DFT results

[DFT-PBEsol] Ir2RhPt (space group P4/mmm), neutral Pt-on-Ir antisite, 32-atom cell: average DOS within approximately ±0.4 eV of the Fermi level = 1.287 states/eV per atom
[TM] 9R-BaRuO3 (space group R-3m): average DOS within approximately ±0.4 eV of the Fermi level = 0.606 states/eV per atom
[AM05] MnFeAu4Pd3 (space group Cm): average DOS within approximately ±0.4 eV of the Fermi level = 0.604 states/eV per atom, DOS spin polarization near E_F = -47.08 %, largest local spin magnetic moment μ_spin = 3.896 μB
[r2SCAN+rVV10] La4P3F (space group Cmmm): average DOS within approximately ±0.4 eV of the Fermi level = 0.399 states/eV per atom